At the transition-state theory on optB88-vdW//r²SCAN+rVV10 level, the reaction [C4H9N]H* + Hf(NMe2)4 → [C4H9N]Hf(NMe2)3* + HNMe2 (Hf(NMe2)4 = tetrakis(dimethylamido)hafnium) at a full inhibitor layer of butylamine (bound by BuNH2 → C4H10N* + ½ H2; 2.5 per nm²) on clean (0001) facet of Ru (supercell area 1.57 nm², p_gas = 10 Pa) (remark: not checked against measurements; an unconfirmed saddle; with estimated vibrations) shows a Arrhenius activation energy of the reaction from the adsorbed state (250 °C) of 0.94 eV, a log10 of the rate constant of the reaction from the adsorbed state in s⁻¹ (250 °C) of -0.4, a log10 of the reverse rate constant in s⁻¹ (250 °C) of 9.9 and a log10 of the reaction probability per collision (250 °C) of -8.8.
According to transition-state theory on optB88-vdW//r²SCAN+rVV10, the reaction [C5H8N2]H* + RuO4 → [C5H8N2]ORuO2(OH)* at a full inhibitor layer of 1,3-dimethylimidazol-2-ylidene (bound by IMe + H* → C5H9N2*; 0.7 per nm²) on amorphous SiO2 surface bearing 4.1 OH groups per nm² (supercell area 1.45 nm², p_gas = 10 Pa) (remark: not checked against measurements; one patch of a glass that a learned potential made; the slab has a lower form; with estimated vibrations) has a Arrhenius activation energy of the reaction from the adsorbed state (250 °C) of 1.01 eV, a log10 of the rate constant of the reaction from the adsorbed state in s⁻¹ (250 °C) of 1.9, a log10 of the reverse rate constant in s⁻¹ (250 °C) of -6.3 and a log10 of the reaction probability per collision (250 °C) of -8.2.
According to transition-state theory on optB88-vdW//r²SCAN+rVV10, the reaction N-H* + Hf(NMe2)4 → N-Hf(NMe2)3* + HNMe2 (Hf(NMe2)4 = tetrakis(dimethylamido)hafnium) at a full inhibitor layer of hexafluoroacetylacetone (enol) (bound by Hhfac + NH2* → C5HO2F6* + NH3; 1.7 per nm²) on NH2/NH-terminated amorphous Si3N4 (4.3 NH2/nm², 4.3 NH/nm²) (supercell area 1.16 nm², p_gas = 10 Pa) (remark: not checked against measurements; its edge-sharing tetrahedra may be unusually reactive; one patch of a glass that a learned potential made; the slab has a lower form; with estimated vibrations) has a Arrhenius activation energy of the reaction from the adsorbed state (250 °C) of 2.03 eV, a log10 of the rate constant of the reaction from the adsorbed state in s⁻¹ (250 °C) of -10.9 and a log10 of the reaction probability per collision (250 °C) of -21.6.
At the transition-state theory on optB88-vdW//r²SCAN+rVV10 level, the reaction Ta(NMe2)5 → C10H29N5Ta* + H* (by C-H scission; Ta(NMe2)5 = pentakis(dimethylamido)tantalum) at a full inhibitor layer of acetylacetone (enol) (bound by Hacac → C5H7O2* + ½ H2; 2.7 per nm²) on clean (111) facet of Cu (supercell area 1.48 nm², p_gas = 10 Pa) (remark: not checked against measurements; an unconfirmed saddle; the inhibitors move aside, over an unknown barrier; with estimated vibrations) shows a Arrhenius activation energy of the reaction from the adsorbed state (250 °C) of 1.24 eV, a log10 of the rate constant of the reaction from the adsorbed state in s⁻¹ (250 °C) of 2.1 and a log10 of the reaction probability per collision (250 °C) of -10.1.
At the transition-state theory on r²SCAN+rVV10 level, the reaction [C5H6O2]H* + HfCl4 → [C5H6O2]HfCl3* + HCl at a full inhibitor layer of acetylacetone (enol) (bound by Hacac → C5H7O2* + ½ H2; 2.4 per nm²) on bare Pt(111) (1.67 nm² cell, gas at 10 Pa) (remark: not checked against measurements; with estimated vibrations) shows a Arrhenius activation energy of the reaction from the adsorbed state (250 °C) of 0.78 eV, a log10 of the prefactor of the reaction from the adsorbed state in s⁻¹ (250 °C) of 13.1, a log10 of the rate constant of the reaction from the adsorbed state in s⁻¹ (250 °C) of 5.6 and a log10 of the reaction probability per collision (250 °C) of -0.7.
At the transition-state theory on rev-vdW-DF2//r²SCAN+rVV10 level, the reaction [C4H9O3P]H* + HfCl4 → [C4H9O3P]HfCl3* + HCl at a full inhibitor layer of butylphosphonic acid (bound by BuPO3H2 + OH* → PC4H10O3* + H2O; 5.4 per nm²) on amorphous Al2O3 surface bearing 7.2 OH groups per nm² (supercell area 1.11 nm², p_gas = 10 Pa) (remark: not checked against measurements; from a constrained structure, not a true saddle; one patch of a glass that a learned potential made; the reference layer relaxed to a lower form; the slab has a lower form; the top may be a constrained point on the way into the layer; with estimated vibrations) shows a Arrhenius activation energy of the reaction from the adsorbed state (250 °C) of 0.80 eV, a log10 of the rate constant of the reaction from the adsorbed state in s⁻¹ (250 °C) of 4.8 and a log10 of the reaction probability per collision (250 °C) of -9.3.
At the transition-state theory on HSE06-D3(BJ)//r²SCAN+rVV10 level, the reaction SiHCl3 → SiHCl2* + Cl* on bare Si0.5Ge0.5(100) in the p(2×2) buckled-dimer reconstruction (supercell area 1.22 nm², p_gas = 10 Pa) (remark: r2SCAN+rVV10 missed its lab check on sticking probabilities; a lower path may exist; one random arrangement of the alloy) shows a Arrhenius activation energy of the reaction from the adsorbed state (250 °C) of 0.36 eV, a log10 of the rate constant of the reaction from the adsorbed state in s⁻¹ (250 °C) of 8.4, a log10 of the reverse rate constant in s⁻¹ (250 °C) of -7.2 and a log10 of the reaction probability per collision (250 °C) of -2.2.
At the transition-state theory on r²SCAN+rVV10 level, the reaction O-[C3H9Si]* + Ru(EtCp)2 → O-Ru(EtCp)* + [C3H9Si]EtCp (Ru(EtCp)2 = bis(ethylcyclopentadienyl)ruthenium) at a full inhibitor layer of (dimethylamino)trimethylsilane (bound by SiMe3(NMe2) + H* → SiC3H9* + C2H7N; 3.9 per nm²) on amorphous Ta2O5 with 4.7 OH per nm² (1.27 nm² cell, gas at 10 Pa) (remark: not checked against measurements; crowded by its periodic images; from a constrained structure, not a true saddle; one patch of a glass that a learned potential made; the slab has a lower form; with estimated vibrations) shows a Arrhenius activation energy of the reaction from the adsorbed state (250 °C) of 6.46 eV, a log10 of the prefactor of the reaction from the adsorbed state in s⁻¹ (250 °C) of 12.0 and a log10 of the rate constant of the reaction from the adsorbed state in s⁻¹ (250 °C) of -50.2.
At the transition-state theory on rev-vdW-DF2//r²SCAN+rVV10 level, the reaction O-H* + Ru(tmm)(CO)3 → O-Ru(CO)3(tmm·H)* (Ru(tmm)(CO)3 = tricarbonyl(trimethylenemethane)ruthenium) at a full inhibitor layer of trimethoxy(propyl)silane (bound by Si(nPr)(OMe)3 + H* → SiC5H13O2* + CH4O; 2.0 per nm²), less one molecule per cell, on amorphous TiO2 surface bearing 4.1 OH groups per nm² (supercell area 1.46 nm², p_gas = 10 Pa) (remark: not checked against measurements; one patch of a glass that a learned potential made; with estimated vibrations) shows a Arrhenius activation energy of the reaction from the adsorbed state (250 °C) of 1.18 eV, a log10 of the rate constant of the reaction from the adsorbed state in s⁻¹ (250 °C) of 1.1, a log10 of the reverse rate constant in s⁻¹ (250 °C) of 2.5 and a log10 of the forward rate per site in s⁻¹, ignoring the reverse reaction (250 °C) of -6.8.
At the transition-state theory on r²SCAN+rVV10 level, the reaction [C4H10O3P]* + Mo(cht)(CO)3 → [C4H10O3P]Mo(cht)(CO)2* + CO (Mo(cht)(CO)3 = tricarbonyl(cycloheptatriene)molybdenum) at a full inhibitor layer of butylphosphonic acid (bound by BuPO3H2 → PC4H10O3* + ½ H2; 5.6 per nm²), less one molecule per cell, on bare TiN(100) surface (supercell area 1.78 nm², p_gas = 10 Pa) (remark: not checked against measurements; a higher saddle may lie on the way; a spectator ligand has slipped on or left its metal; its electronic state is in doubt; with estimated vibrations) shows a Arrhenius activation energy of the reaction from the adsorbed state (250 °C) of 3.31 eV, a log10 of the prefactor of the reaction from the adsorbed state in s⁻¹ (250 °C) of 10.8 and a log10 of the rate constant of the reaction from the adsorbed state in s⁻¹ (250 °C) of -21.1.
According to transition-state theory on r²SCAN+rVV10, the reaction Hf(NMe2)4 → C8H23HfN4* + H* (by C-H scission; Hf(NMe2)4 = tetrakis(dimethylamido)hafnium) at a full inhibitor layer of trimethylamine (bound by NMe3 → C3H8N* + ½ H2; 3.4 per nm²) on clean (110) facet of W (supercell area 1.48 nm², p_gas = 10 Pa) (remark: not checked against measurements; an unconfirmed saddle; the inhibitors move aside, over an unknown barrier; with estimated vibrations) has a Arrhenius activation energy of the reaction from the adsorbed state (250 °C) of 0.79 eV, a log10 of the prefactor of the reaction from the adsorbed state in s⁻¹ (250 °C) of 8.5, a log10 of the rate constant of the reaction from the adsorbed state in s⁻¹ (250 °C) of 0.9, a log10 of the reverse rate constant in s⁻¹ (250 °C) of 12.1 and a log10 of the reaction probability per collision (250 °C) of -12.0.
At the transition-state theory on rev-vdW-DF2//r²SCAN+rVV10 level, the reaction MoCl5 → MoCl4* + Cl* at a full inhibitor layer of ethanethiol (bound by EtSH → C2H5S* + ½ H2; 5.9 per nm²), less one molecule per cell, on clean (110) facet of Mo (supercell area 1.54 nm², p_gas = 10 Pa) (remark: not checked against measurements; an unconfirmed saddle; the inhibitors move aside, over an unknown barrier; with estimated vibrations) shows a Arrhenius activation energy of the reaction from the adsorbed state (400 °C) of 0.16 eV, a log10 of the rate constant of the reaction from the adsorbed state in s⁻¹ (400 °C) of 12.0, a log10 of the reverse rate constant in s⁻¹ (400 °C) of 11.3 and a log10 of the forward rate per site in s⁻¹, ignoring the reverse reaction (400 °C) of 4.1.